DFT results

gaseous AlH2(OiPr), name: dihydrido(isopropoxo)aluminium by binary-encounter-Bethe (BEB) theory on Hartree-Fock orbitals with an ωB97M-V threshold (remark: not checked against measurements) => ionization rate constant K<sub>iz</sub> for Maxwellian electrons at T<sub>e</sub> = 2 eV 2.1e-16 m³/s, ionization rate constant K<sub>iz</sub> for Maxwellian electrons at T<sub>e</sub> = 3 eV 2e-15 m³/s, ionization rate constant K<sub>iz</sub> for Maxwellian electrons at T<sub>e</sub> = 5 eV 1.5e-14 m³/s, ionization rate constant K<sub>iz</sub> for Maxwellian electrons at T<sub>e</sub> = 10 eV 8.5e-14 m³/s
gaseous Fe(acac)2, name: bis(acetylacetonato)iron by binary-encounter-Bethe (BEB) theory on Hartree-Fock orbitals with an ωB97M-V threshold (remark: not checked against measurements; Hartree-Fock's electronic state may differ from DFT's) => ionization rate constant K<sub>iz</sub> for Maxwellian electrons at T<sub>e</sub> = 2 eV 1.5e-15 m³/s, ionization rate constant K<sub>iz</sub> for Maxwellian electrons at T<sub>e</sub> = 3 eV 8e-15 m³/s, ionization rate constant K<sub>iz</sub> for Maxwellian electrons at T<sub>e</sub> = 5 eV 4.1e-14 m³/s, ionization rate constant K<sub>iz</sub> for Maxwellian electrons at T<sub>e</sub> = 10 eV 2e-13 m³/s
gaseous C2F3, name: trifluorovinyl radical by binary-encounter-Bethe (BEB) theory on Hartree-Fock orbitals with an ωB97M-V threshold (remark: not checked against measurements) => ionization rate constant K<sub>iz</sub> for Maxwellian electrons at T<sub>e</sub> = 2 eV 4.9e-17 m³/s, ionization rate constant K<sub>iz</sub> for Maxwellian electrons at T<sub>e</sub> = 3 eV 4.5e-16 m³/s, ionization rate constant K<sub>iz</sub> for Maxwellian electrons at T<sub>e</sub> = 5 eV 3.5e-15 m³/s, ionization rate constant K<sub>iz</sub> for Maxwellian electrons at T<sub>e</sub> = 10 eV 2.4e-14 m³/s
gaseous BMeBr2, name: dibromo(methyl)borane by binary-encounter-Bethe (BEB) theory on Hartree-Fock orbitals with an ωB97M-V threshold (remark: not checked against measurements) => ionization rate constant K<sub>iz</sub> for Maxwellian electrons at T<sub>e</sub> = 2 eV 2.7e-16 m³/s, ionization rate constant K<sub>iz</sub> for Maxwellian electrons at T<sub>e</sub> = 3 eV 2.5e-15 m³/s, ionization rate constant K<sub>iz</sub> for Maxwellian electrons at T<sub>e</sub> = 5 eV 1.7e-14 m³/s, ionization rate constant K<sub>iz</sub> for Maxwellian electrons at T<sub>e</sub> = 10 eV 8.9e-14 m³/s
gaseous Hf(CF3)Cl3, name: trichloro(trifluoromethyl)hafnium by binary-encounter-Bethe (BEB) theory on Hartree-Fock orbitals with an ωB97M-V threshold (remark: not checked against measurements; Hartree-Fock's electronic state may differ from DFT's) => ionization rate constant K<sub>iz</sub> for Maxwellian electrons at T<sub>e</sub> = 2 eV 1.2e-16 m³/s, ionization rate constant K<sub>iz</sub> for Maxwellian electrons at T<sub>e</sub> = 3 eV 1.5e-15 m³/s, ionization rate constant K<sub>iz</sub> for Maxwellian electrons at T<sub>e</sub> = 5 eV 1.3e-14 m³/s, ionization rate constant K<sub>iz</sub> for Maxwellian electrons at T<sub>e</sub> = 10 eV 8.7e-14 m³/s
gaseous Si(CH2tBu)F3, name: trifluoro(neopentyl)silane by binary-encounter-Bethe (BEB) theory on Hartree-Fock orbitals with an ωB97M-V threshold (remark: not checked against measurements) => ionization rate constant K<sub>iz</sub> for Maxwellian electrons at T<sub>e</sub> = 2 eV 1.2e-16 m³/s, ionization rate constant K<sub>iz</sub> for Maxwellian electrons at T<sub>e</sub> = 3 eV 1.5e-15 m³/s, ionization rate constant K<sub>iz</sub> for Maxwellian electrons at T<sub>e</sub> = 5 eV 1.3e-14 m³/s, ionization rate constant K<sub>iz</sub> for Maxwellian electrons at T<sub>e</sub> = 10 eV 9e-14 m³/s
gaseous Mn(OAc)2, name: bis(acetato)manganese by binary-encounter-Bethe (BEB) theory on Hartree-Fock orbitals with an ωB97M-V threshold (remark: not checked against measurements; Hartree-Fock's electronic state may differ from DFT's) => ionization rate constant K<sub>iz</sub> for Maxwellian electrons at T<sub>e</sub> = 2 eV 1.6e-16 m³/s, ionization rate constant K<sub>iz</sub> for Maxwellian electrons at T<sub>e</sub> = 3 eV 1.6e-15 m³/s, ionization rate constant K<sub>iz</sub> for Maxwellian electrons at T<sub>e</sub> = 5 eV 1.3e-14 m³/s, ionization rate constant K<sub>iz</sub> for Maxwellian electrons at T<sub>e</sub> = 10 eV 8.5e-14 m³/s
gaseous AlH(AsH3), name: (arsine)hydridoaluminium by binary-encounter-Bethe (BEB) theory on Hartree-Fock orbitals with an ωB97M-V threshold (remark: not checked against measurements) => ionization rate constant K<sub>iz</sub> for Maxwellian electrons at T<sub>e</sub> = 2 eV 1.4e-15 m³/s, ionization rate constant K<sub>iz</sub> for Maxwellian electrons at T<sub>e</sub> = 3 eV 6.7e-15 m³/s, ionization rate constant K<sub>iz</sub> for Maxwellian electrons at T<sub>e</sub> = 5 eV 2.9e-14 m³/s, ionization rate constant K<sub>iz</sub> for Maxwellian electrons at T<sub>e</sub> = 10 eV 1e-13 m³/s
gaseous CFCl2, name: dichlorofluoromethyl radical by binary-encounter-Bethe (BEB) theory on Hartree-Fock orbitals with an ωB97M-V threshold (remark: not checked against measurements) => ionization rate constant K<sub>iz</sub> for Maxwellian electrons at T<sub>e</sub> = 2 eV 1.4e-16 m³/s, ionization rate constant K<sub>iz</sub> for Maxwellian electrons at T<sub>e</sub> = 3 eV 1.2e-15 m³/s, ionization rate constant K<sub>iz</sub> for Maxwellian electrons at T<sub>e</sub> = 5 eV 8.5e-15 m³/s, ionization rate constant K<sub>iz</sub> for Maxwellian electrons at T<sub>e</sub> = 10 eV 5e-14 m³/s
gaseous 1,2,4,5-C6H2F4, name: 1,2,4,5-tetrafluorobenzene by binary-encounter-Bethe (BEB) theory on Hartree-Fock orbitals with an ωB97M-V threshold (remark: not checked against measurements) => ionization rate constant K<sub>iz</sub> for Maxwellian electrons at T<sub>e</sub> = 2 eV 2.2e-16 m³/s, ionization rate constant K<sub>iz</sub> for Maxwellian electrons at T<sub>e</sub> = 3 eV 1.7e-15 m³/s, ionization rate constant K<sub>iz</sub> for Maxwellian electrons at T<sub>e</sub> = 5 eV 1.1e-14 m³/s, ionization rate constant K<sub>iz</sub> for Maxwellian electrons at T<sub>e</sub> = 10 eV 6.6e-14 m³/s
gaseous ReO2F, name: fluorodioxorhenium by binary-encounter-Bethe (BEB) theory on Hartree-Fock orbitals with an ωB97M-V threshold (remark: not checked against measurements; Hartree-Fock's electronic state may differ from DFT's) => ionization rate constant K<sub>iz</sub> for Maxwellian electrons at T<sub>e</sub> = 2 eV 8.5e-17 m³/s, ionization rate constant K<sub>iz</sub> for Maxwellian electrons at T<sub>e</sub> = 3 eV 7.9e-16 m³/s, ionization rate constant K<sub>iz</sub> for Maxwellian electrons at T<sub>e</sub> = 5 eV 6.1e-15 m³/s, ionization rate constant K<sub>iz</sub> for Maxwellian electrons at T<sub>e</sub> = 10 eV 3.8e-14 m³/s
gaseous Ru(O)H2, name: dihydridooxoruthenium by binary-encounter-Bethe (BEB) theory on Hartree-Fock orbitals with an ωB97M-V threshold (remark: not checked against measurements; Hartree-Fock's electronic state may differ from DFT's) => ionization rate constant K<sub>iz</sub> for Maxwellian electrons at T<sub>e</sub> = 2 eV 1.5e-16 m³/s, ionization rate constant K<sub>iz</sub> for Maxwellian electrons at T<sub>e</sub> = 3 eV 1.3e-15 m³/s, ionization rate constant K<sub>iz</sub> for Maxwellian electrons at T<sub>e</sub> = 5 eV 8.8e-15 m³/s, ionization rate constant K<sub>iz</sub> for Maxwellian electrons at T<sub>e</sub> = 10 eV 4.7e-14 m³/s